First-principles data

## TiSi (space group Pnma), freestanding 1.75-nm-thick (001)-oriented thin film, [100] transport at 300 K, slab of 28 atomic layers, each face cut at a mixed Si–Ti layer 1.13 Å above the next such layer
DFT (r2SCAN) results
remark: not checked against measurements
width-normalized ballistic conductance: 4.66 G₀/nm
area-normalized ballistic conductance: 0.207 ×10¹⁵ S/m²
(G_bal/A)/(G_bal/A)_bulk: 0.866
σ/σ_bulk in the constant relaxation time approximation with τ = τ_bulk: 0.481

## hydroxylated α-cristobalite SiO2(101) with 4.9 single silanols per nm², reaction O-GeMe3* + O3 → O-GeMe2(OOOMe)* (oxidant's insertion; following O-H* + GeMe4 → O-GeMe3* + CH4; the grafted Ge is bonded to one O of the surface), slab model with a 1.63 nm² lateral cell
RPBE//r²SCAN+rVV10 results
remark: not checked against measurements
adsorption energy before reaction (negative if bound): 0.12 eV
E(product) − E(separated reactants): -1.52 eV
energy of the product at the best site found, relative to the separated reactants: -1.92 eV

## amorphous GaZnO_x (Ga/Zn = 1/1), O atom (bonded to 2 Ga and 1 Zn; 3.72 Å from the defect) at an O vacancy (charge +2; the missing O was bonded to 3 Ga; nearest metals Ga at 1.8 Å, Ga at 1.8 Å, Ga at 2.3 Å, Zn at 3.3 Å and Zn at 3.4 Å)
LAK on r²SCAN geometries results
remark: such values missed their lab check; a learned potential made the glass; includes a lasting rearrangement of the glass
C_Q (e²qQ/h) of ¹⁷O: 4.44 MHz

## monoclinic HfO2 (space group P21/c), Lu on Hf's site next to W on Hf's site, charge 0, spin 1/2, about C1 symmetry, nucleus: Hf with 7 O at 2.04 to 2.23 Å, 3.41 Å from the atom with the most spin
DD-PBE0 on HSE06 geometries results
local spin population from Voronoi analysis: 0.006 electrons

## GaP (space group F-43m), B on Ga's site at the coherent twin boundary on (111), a rotation twin, charge 0
HSE06 on r²SCAN geometries (VASP) results
remark: not checked against measurements
segregation energy at the site closest to the fault plane (negative = bound): 0.052 eV
minimum segregation energy among sites near the fault, negative if attractive: -0.009 eV

## reaction Ir(C2H4)2(acac)* + H* → Ir(C2H4)2* + Hacac* on Ir(100), Hacac: acetylacetone (enol), acac: acetylacetonate
optB88-vdW//rev-vdW-DF2 results
remark: the same calculation in rev-vdW-DF2 missed its lab check; the saddle is only one stage's, and another may be higher; DFT didn't follow the whole path; an earlier saddle may be higher
activation energy relative to the separately adsorbed reactants: 0.92 eV

## interstitial Ir atom in a-SiC:H with 42% H, net charge 0, mean of the cells
PBEsol on r²SCAN geometries results
remark: not checked against measurements; the glass is a bond-switching model; a lower path may be missing; charge or spin leaves the guest in some cells
energy barrier to migrate 10 Å from the most stable site: 3.60 eV

## bare MgO(100), C atom (bonded to H, O and 2 C; one of 4 alike) of intact adsorbed Ti(OiPr)4, coverage 0.57 per nm²
r²SCAN on r²SCAN+rVV10 geometries results
C Bader charge (ground state): 0.60 e
Bader atomic charge q(C) in the core-hole final state, hole charge counted: -0.54 e
increase in the adsorbate's Bader electron population with the core hole (an overestimate of the charge transfer): 0.14
max–min spread in initial-state C 1s chemical shifts among like atoms: 0.22 eV

## α-AlF3(01-12), five-coordinated site, ligand transfer F* + Ga(NMe2)3 → NMe2* + GaF(NMe2)2, which hands NMe2 to a top Al atom (originally bonded to 5 F), periodic surface cell, 1.92 nm² in area
HSE06-D3(BJ)//r²SCAN+rVV10 results
remark: not checked against measurements; other bonds change too
energy of reaction between the separated reactants and the separated products: 0.71 eV
E_des of the gaseous product: 2.88 eV

## the reaction HI* + O* → OH* + I* on Si/Ti-terminated Ti5Si3(0001)
harmonic transition-state theory on RPBE//rev-vdW-DF2 results
remark: the program warned about an electronic state; the barrier may be far too high, as the path may not begin at the reactant's lowest pose
log10 of the reverse rate coefficient in s⁻¹ per surface site at 300 °C, for unit coverages of the reacting species: 0.7

## sapphire (Al2O3), Ru interstitial defect, charge +1, spin 1/2, about Ci symmetry, nucleus: Al with 6 O at 1.84 to 1.97 Å, 3.67 Å from the atom with the most spin, mean of 2 alike
r²SCAN on HSE06 geometries results
remark: the sign means little, as η is near 1
²⁷Al quadrupolar coupling constant: -2.32 MHz

## a shorted capacitor of polar (Pca21) Hf0.5Zr0.5O2 (001) between W(110) electrodes, 8 cation planes thick, ordered alloy, bcc W strained to fit the film, abrupt single-domain model, polarization counted from cubic fluorite, with V in place of all the outermost cations and 1/2 O added for each outermost cation at its top interface
r²SCAN+rVV10 results
remark: not checked against measurements; an energy is sensitive to spin
ΔE (Pup state minus P_down state): -0.78 J/m^2

## a free-standing (001) film of 5 cation layers cut from antipolar orthorhombic (Pbca) ZrO2, indexed on a 10.1 × 5.3 × 5.1 Å cell, bare
LDA on r²SCAN+rVV10 geometries results
remark: not checked against measurements; it may have no barrier to the lower form; only metastable
specific surface energy (mean of both faces): 1.93 J/m^2
energy measured from that of the bulk P21/c monoclinic structure: 666.0 meV per cation
magnitude of the vacuum potential step across the slab: 0.00 eV

## pristine (0001) facet of Co, ordered monolayer of the alkyne C12H5F17 (R-C≡CH → RCC* + ½ H2, R = 1H,1H,2H,2H-perfluorodecyl), 3.81 × 10¹⁴ molecules/cm², 2 per cell
BEEF-vdW on rev-vdW-DF2 geometries results
remark: this kind of calculation missed its lab check; such changes were mostly too negative
change in work function after coating (Δφ): 0.96 eV

## Ti interstitial in a-W50Si20N30, initially placed in the largest voids and relaxed, averaged over sites
DFT (r2SCAN) results
remark: a learned potential made the glass
q_Bader(Ti) at the energy minimum: 1.49 e
VB(Ti), relaxed site: 8.7 Å^3
Ti magnetic moment at the energy minimum: 0 μ_B
equilibrium distance between Ti and the closest atom: 2.02 angstrom

## an adatom of H on free-standing monolayer ZrNCl (β)
hybrid DFT (HSE06) results
remark: depends on the cell's size; the same atoms are lower as another defect; not checked against measurements
binding energy of the free neutral atom to the sheet (positive if bound): 0.00 eV

## the reaction AlH3(N(CH3)3)* → AlH2(N(CH3)3)* + H* on Al/Co-terminated CoAl(110) precovered with 6.6 CO per nm², 0.91 nm² cell
rev-vdW-DF2 results
remark: this method missed its lab check on clean surfaces' barriers; the saddle has no imaginary mode on a rigid slab
forward barrier Ea,fwd, referenced to the adsorbed reactant: 0.96 eV
transition-state level on the energy profile, with the gas-phase reactant as zero: -2.01 eV
TS energy shift, covered minus clean surface, gas-referenced: 1.39 eV

## a shorted capacitor of polar (Pca21) ZrO2 (001) between Si-ended WSi2(001) electrodes, 8 cation planes thick, tetragonal WSi2 strained to fit the film, abrupt single-domain model, polarization counted from cubic fluorite, polarized from bottom to top, with one O moved from the film's outermost layer into the electrode at the top interface, one per 53 Å², neutral cell, planes counted from the interface that the polarization points away from
r²SCAN+rVV10 results
remark: not checked against measurements
band shift ΔE in cation layer 1 (defective minus pristine, Fermi levels aligned): -0.14 eV
band shift ΔE in cation layer 2 (defective minus pristine, Fermi levels aligned): -0.26 eV
band shift ΔE in cation layer 3 (defective minus pristine, Fermi levels aligned): -0.35 eV
band shift ΔE in cation layer 4 (defective minus pristine, Fermi levels aligned): -0.45 eV
band shift ΔE in cation layer 5 (defective minus pristine, Fermi levels aligned): -0.54 eV
band shift ΔE in cation layer 6 (defective minus pristine, Fermi levels aligned): -0.62 eV

## dissociation of adsorbed H2O into adsorbed OH and H on C6H6-precovered Mo(110) (1.7 C6H6 per nm²), slab area 1.75 × 10⁻¹⁴ cm² per cell
rev-vdW-DF2 results
remark: this method missed its lab check on clean surfaces' barriers; any barrier to entering the layer is left out
transition-state level on the energy profile, with the gas-phase reactant as zero: -0.22 eV

## amorphous GaZnO_x (Ga/Zn = 2/1), O atom (bonded to 3 Ga; 2.70 Å from the defect) at an O vacancy holding one H (charge +1; as H on metal; the missing O was bonded to 2 Ga and 1 Zn; nearest metals Ga at 1.8 Å, Zn at 2.1 Å, Ga at 2.7 Å, Ga at 3.6 Å and Ga at 3.6 Å)
DFT (r2SCAN) results
remark: not checked against measurements; a learned potential made the glass; without the cell's charged background, about 0.2 eV higher per unit of positive charge; with the core hole its sign may differ
ΔEB(O 1s, initial state) with respect to the pristine-film O average: 1.10 eV
O 1s binding energy shift without final-state effects, relative to the same atom in the absence of the defect: 0.46 eV

## amorphous multicomponent oxide with In, Ga and Zn cations in a mole ratio of 1:3:2, O atom (neighbours Ga at 1.80 Å (which has 5 O), Zn at 2.00 Å (5 O), In at 2.12 Å (5 O); 3.04 Å from the defect) at an O vacancy (charge +2; the missing O was bonded to 2 Ga and 1 Zn; nearest metals Ga at 1.9 Å, Zn at 2.1 Å, Ga at 2.6 Å, Ga at 3.2 Å and Zn at 3.3 Å), 1 eV broadening, energies calibrated against the measured ZnO peak
r²SCAN with a full core hole results
remark: such values missed their lab check; a learned potential made the glass
O K-edge XANES onset energy at σ = 0.25 Mb: 531.51 eV
normalized first moment of the O K-edge XAS spectrum over 528–548 eV: 538.39 eV
O K-edge XAS peak position (1st of 2 peaks): 535.2 eV
energy of the 2nd of 2 peaks in the O K-edge XANES: 539.3 eV

## HfZrO4 (space group Pc), N on O's site next to Y on Zr's site, polar orthorhombic phase, Hf and Zr in alternate (001) planes, charge +3, spin 1/2, on the O site with 1 Hf and 2 Zr at a mean 2.11 Å, about C1 symmetry, nucleus: Zr with 7 O at 2.07 to 2.36 Å, 3.2 Å from the atom with the most spin
hybrid DFT (HSE06) results
e²qQ/h (⁹¹Zr): 34.2 MHz
η: 0.73
local spin population from Voronoi analysis: 0.008 electrons
spin-up minus spin-down s occupation in the atom's PAW sphere: 0.002 electrons
atomic p spin population ρp (PAW sphere): 0.001 electrons
d contribution to the site's PAW-sphere spin magnetisation: 0.003 electrons

## reaction Rh(CH2CHCH2)* → Rh* + CH2CHCH2* on Si-terminated MnP-type RhSi(011) (axes b < a < c) precovered with 15.2 Si per nm², slab area 1.58 × 10⁻¹⁴ cm² per cell
RPBE//rev-vdW-DF2 results
remark: the saddle has no imaginary mode on a rigid slab; the surface itself rearranges; the clean surface's value is doubtful
TS energy shift, covered minus clean surface, gas-referenced: -1.42 eV

## 2H-AlN, Ti replacing Al complexed with Si replacing Al, charge 0, C1 symmetry, atom: the defect's Si, with 4 N as neighbours
DFT (r2SCAN) results
highest local vibrational mode (LVM) frequency with only this atom allowed to move: 594 cm-1
middle principal Einstein frequency of the atom with the rest of the lattice held fixed: 541 cm-1
lowest principal Einstein frequency of the atom with the rest of the lattice held fixed: 526 cm-1